Computed values

r2SCAN+rVV10 gives Cs2I6Th in #225 a net moment of 0.00 μB per atom.

r2SCAN meta-GGA predicts that AsNaSnTe in #29 has a net moment of 0.00 μB per atom.

HSE06 hybrid DFT predicts that K2O8S2 in #2 has a net moment of 0.00 μB per atom.

r2SCAN meta-GGA gives B4NbY in #71 a net moment of 0.00 μB per atom.

r2SCAN meta-GGA gives AlLaSn in #156 a net moment of 0.00 μB per atom.

r2SCAN meta-GGA predicts that BaBr2Cl2Pb in #7 has a net moment of 0.00 μB per atom.

r2SCAN+rVV10 predicts that B19 AuCd in #51 has a net moment of 0.00 μB per atom.

r2SCAN+rVV10 predicts that BNTh in #63 has a net moment of 0.00 μB per atom.

r2SCAN meta-GGA predicts that AlLiRhSi in #216 has a net moment of 0.00 μB per atom.

r2SCAN meta-GGA gives B2Co2FeGd in #65 a net moment of 0.88 μB per atom.

DFT (PBE) gives Bi3Lu3Zr2 in #193 a net moment of 0.00 μB per atom.

HSE06 hybrid DFT gives chalcopyrite As2GeZn a net moment of 0.00 μB per atom.